We ran r²SCAN on HSE06 geometries on the S_N–Li_Al pair in w-AlN (charge +2, spin 3/2, about C3v symmetry, nucleus: Al with 4 N at 1.87 to 1.89 Å, 1.89 Å from the atom with the most spin, mean of 6 alike) (remark: the ground state is unsure; the sign means little, as η is near 1) and found that its ²⁷Al nuclear quadrupole coupling constant (NQCC) is -3.35 MHz.